Within r²SCAN+D3(BJ), YMgNS (space group R-3m) is found to have a reciprocal of the direction-averaged inverse hole effective mass of 1.152 mₑ. Within DFT (r2SCAN), B1 Li2 S4 Sc1 (space group #82) is found to have an effective mass of electrons of 1.09 mₑ. Within MEAM (force field), VPd2 (space group Immm) (-0.8% uniaxial strain along [001]) is found to have a lowest zone-centre optic mode frequency (negative when imaginary) of 135.6 1/cm. In1 Pt2 Sc1 (space group #123) was studied in PET-MAD-S 1.6 (machine-learned potential), where its Hill-averaged shear modulus GH equals 32.43 GPa, its Young's modulus (Voigt–Reuss–Hill average) equals 90.04 GPa, its second-order elastic constant C11 equals 153.4 GPa, its second-order elastic constant C12 equals 137.9 GPa, its second-order elastic constant C13 equals 114.4 GPa and its second-order elastic constant C33 equals 167.7 GPa. Cu1 Ni3 (space group #123) was studied in hybrid DFT (HSE06), where its lowest zone-centre optic mode frequency (negative when imaginary) equals 142.0 1/cm. Within DFT-LDA, Al1 Ni1 Pd1 Zr1 (space group #216) is found to have a density of states within about 0.2 eV of the Fermi energy of 0.747 states/eV per atom and a mean magnitude of the group velocity on the Fermi surface of 3.695 10⁵ m/s. Within hybrid DFT (HSE06), B7NP6 (space group I-4m2) (-3.6% uniaxial strain along [001]) is found to have an average lateral strain of 0.752 %. Within DFT (PBEsol), F8 La2 Sr1 (space group #12) is found to have a V/N of 15 Å³/atom.